Simulation summary

EAM (force field) predicts that Pt4Ni5PdCu2 [I4mm, #107] has a Voigt–Reuss–Hill shear modulus of 53.48 GPa, a Hill-averaged Young's modulus of 145.8 GPa, a highest zone-center phonon frequency of the computed cell of 262.5 cm-1, a mixing energy relative to Pt2Pd3Cu and Pt2Ni3Cu in the P4/mmm structure of -0.939 meV atom⁻¹, a polycrystalline Poisson's ratio ν (Hill average) of 0.363 and a longitudinal wave speed c_L in a polycrystal of 4.154 km s⁻¹. SevenNet-l3i5 (machine-learned potential) predicts that Cs2AlF5 [P4/mmm, #123] has a Voigt–Reuss–Hill shear modulus of 13.60 GPa, a Hill-averaged Young's modulus of 34.18 GPa, a second-order elastic constant C11 of 41.98 GPa, a second-order elastic constant C12 of 4.59 GPa, a second-order elastic constant C13 of 15.37 GPa and a second-order elastic constant C33 of 67.32 GPa. MACE-MPA-0 (machine-learned potential) gives Mg2Pd3As2 [C2/m, #12] (remark: doubtful: it relaxed to a cell whose proportions differ from the given one's by over 8%) a Voigt–Reuss–Hill shear modulus of 23.80 GPa, a Hill-averaged Young's modulus of 65.26 GPa, a polycrystalline Poisson's ratio ν (Hill average) of 0.371, a longitudinal wave speed c_L in a polycrystal of 4.003 km s⁻¹, a S-wave velocity of the polycrystalline material of 1.812 km s⁻¹ and a θ_D from elastic constants of 236.8 K. SevenNet-l3i5 (machine-learned potential) predicts that InCrO2 [R-3m, #166] has a Voigt–Reuss–Hill shear modulus of 48.99 GPa, a Hill-averaged Young's modulus of 127.8 GPa, a second-order elastic constant C11 of 197.8 GPa, a second-order elastic constant C12 of 71.68 GPa, a second-order elastic constant C13 of 36.49 GPa and a second-order elastic constant C33 of 301.9 GPa. MACE-MPA-0 (machine-learned potential) gives Ti2Co3Cu3 [Fmmm] a Voigt–Reuss–Hill shear modulus of 77.74 GPa, a Hill-averaged Young's modulus of 203.1 GPa, a highest zone-center phonon frequency of the computed cell of 295.1 cm-1, a polycrystalline Poisson's ratio ν (Hill average) of 0.306, a longitudinal wave speed c_L in a polycrystal of 5.917 km s⁻¹ and a S-wave velocity of the polycrystalline material of 3.128 km s⁻¹. SevenNet-l3i5 (machine-learned potential) predicts that Cs2PdH4 [P4_2/mnm, #136] has a Voigt–Reuss–Hill shear modulus of 3.27 GPa, a Hill-averaged Young's modulus of 8.74 GPa, a second-order elastic constant C11 of 15.12 GPa, a second-order elastic constant C12 of 8.53 GPa, a second-order elastic constant C13 of 5.39 GPa and a second-order elastic constant C33 of 13.33 GPa. SevenNet-l3i5 (machine-learned potential) gives Sc2CuAl [P4/mmm] a Voigt–Reuss–Hill shear modulus of 29.15 GPa, a Hill-averaged Young's modulus of 78.67 GPa, a second-order elastic constant C11 of 122.9 GPa, a second-order elastic constant C12 of 68.90 GPa, a second-order elastic constant C13 of 77.62 GPa and a second-order elastic constant C33 of 94.55 GPa. LDA gives In3AlP2SbAs [Cm, #8] a Voigt–Reuss–Hill shear modulus of 31.21 GPa, a Hill-averaged Young's modulus of 80.52 GPa, a highest zone-center phonon frequency of the computed cell of 378.9 cm-1, a polycrystalline Poisson's ratio ν (Hill average) of 0.290, an estimated Vickers hardness (empirical correlation) of 4.712 GPa and a longitudinal wave speed c_L in a polycrystal of 4.599 km s⁻¹. MACE-MPA-0 (machine-learned potential) predicts that RuIr2Si2 [P-3m1] has a Voigt–Reuss–Hill shear modulus of 94.51 GPa, a Hill-averaged Young's modulus of 250.3 GPa, a second-order elastic constant C11 of 375.2 GPa, a second-order elastic constant C12 of 173.2 GPa, a second-order elastic constant C13 of 193.2 GPa and a second-order elastic constant C33 of 282.4 GPa. PET-OMat-S (machine-learned potential) predicts that Mn6Ga5Al [Cmmm] has a Voigt–Reuss–Hill shear modulus of 68.68 GPa, a Hill-averaged Young's modulus of 167.7 GPa, a polycrystalline Poisson's ratio ν (Hill average) of 0.221, a longitudinal wave speed c_L in a polycrystal of 5.123 km s⁻¹, a S-wave velocity of the polycrystalline material of 3.066 km s⁻¹ and a θ_D from elastic constants of 425.7 K. PET-OMAD-S (machine-learned potential) predicts that Zr2AlSi2 [Immm] has a Voigt–Reuss–Hill shear modulus of 76.88 GPa, a Hill-averaged Young's modulus of 191.7 GPa, a polycrystalline Poisson's ratio ν (Hill average) of 0.247, a longitudinal wave speed c_L in a polycrystal of 6.614 km s⁻¹, a S-wave velocity of the polycrystalline material of 3.835 km s⁻¹ and a θ_D from elastic constants of 494.0 K. MACE-MPA-0 (machine-learned potential) predicts that Hf8B5C3 [I4/mmm, #139] has a Voigt–Reuss–Hill shear modulus of 114.3 GPa, a Hill-averaged Young's modulus of 286.7 GPa, a highest zone-center phonon frequency of the computed cell of 532.4 cm-1, a mixing energy relative to HfC and HfB in the Fm-3m structure of 45.42 meV atom⁻¹, a polycrystalline Poisson's ratio ν (Hill average) of 0.254 and a longitudinal wave speed c_L in a polycrystal of 5.488 km s⁻¹.